Calculated properties

PBEsol on r2SCAN+rVV10 geometries predicts that a Pca2_1 ZrO₂ (100) slab in vacuum (6 cation layers) (polar axis c, 1×2 cell, bare, doped with 1 Ca for Zr and 1 O vacancy per 51 Å² cell, dopants in the outermost cation layer) (remark: the same calculation in r2SCAN+rVV10 missed its lab check; the doped film is only metastable; the doped film is only metastable with the dopants in the middle; includes a rearrangement of a face with the dopants in the middle) has a Ca segregation energy from the middle of the slab, negative values favourable of -1.164 eV per Ca.